Calculated properties

formula, system, theory, remark, result
an O vacancy near the interface of SiO2 on the polar faces of 4H-SiC, "0.7 Å into the amorphous SiO2 from interface 2, the C face, (000-1), of 4H-SiC against SiO2, at a site bonded to 1 C + 1 Si", HSE06, one site in one model; this method missed its lab check, "spacing of the (q/q−1) and (q+1/q) charge transition levels, U_eff = ε(q/q−1) − ε(q+1/q), at q = 0 4.63 eV"
N on O's site in amorphous Ga-Zn oxide (Ga:Zn = 1:1), "at an O site originally bonded to Ga at 1.80 Å, Ga at 1.83 Å, Zn at 1.95 Å", r2SCAN, "a learned potential made the glass; not checked against measurements, and a related check on crystals missed; a single hole may be bound too weakly; one site in one model", effective two-electron correlation energy (U_eff) 0.82 eV
"N-doped amorphous Ga-Zn-O (one N_O, Ga:Zn = 2:1)", "O site, first coordination shell in the undefected structure: 3 Ga at 1.84, 1.86, 1.87 Å", DD-PBE0, "a learned potential made the glass; not checked against measurements, and a related check on crystals missed; a single hole may be bound too weakly; one site in one model", effective two-electron correlation energy (U_eff) -0.08 eV
"molecular O2 trapped interstitially in an amorphous In/Ga/Zn oxide, In:Ga:Zn = 1:1:2", "adjacent to a void, where the charge 0 state is a triplet O2 molecule with no metal bound to either O", HISS, "a learned potential made the glass; not checked against measurements, and a related check on crystals missed; one site in one model; includes a lasting rearrangement of the glass", effective two-electron correlation energy (U_eff) -0.68 eV
peroxide defect formed by hole self-trapping (charge state +2) in a-InGaZnO4 (cooling rate 3 K/ps), "on atoms within a few Å of an O site at the top of the valence band, originally bonded to Ga at 1.86 Å, Zn at 1.88 Å, In at 2.10 Å, Zn at 2.15 Å", r2SCAN, "a learned potential made the glass; not checked against measurements, and a related check on crystals missed; a single hole may be bound too weakly; one site in one model; the holes would rather be in the valence band", effective two-electron correlation energy (U_eff) -0.39 eV
N_O defect in a-In-Ga-Zn-O with a cation ratio of In:Ga:Zn = 4:1:1, "fourfold O site in the pristine host, with Zn at 2.02 Å and In at 2.16, 2.16 and 2.39 Å", HISS, "a learned potential made the glass; not checked against measurements, and a related check on crystals missed; a single hole may be bound too weakly; one site in one model", effective two-electron correlation energy (U_eff) 0.33 eV
silicon vacancy near the interface between SiO2 and Si0.75Ge0.25(001) strained to the Si lattice, "depth in Si0.75Ge0.25 = 8.9 Å relative to interface 2, first-shell neighbours 1×Ge, 3×Si", HSE06, one site in one model; not converged with the cell's size; this method missed its lab check, "spacing of the (q/q−1) and (q+1/q) charge transition levels, U_eff = ε(q/q−1) − ε(q+1/q), at q = +1 0.21 eV"
interstitial hydrogen near the GeO2/Ge(001) heterointerface, "within amorphous GeO2, 1.7 Å off interface 1, attached to 1 O in charge state q = +1, to 1 H in charge state q = -1", r2SCAN, "one site in one model; its rebonding leaves an atom further out short of a bond; the defect moves or rebonds away from this site; the H stays a proton, with its electrons on the stack's own atoms; its depth differs with its charge; the same calculation in HSE06 missed its lab check", "spacing of the (q/q−1) and (q+1/q) charge transition levels, U_eff = ε(q/q−1) − ε(q+1/q), at q = 0 -0.55 eV"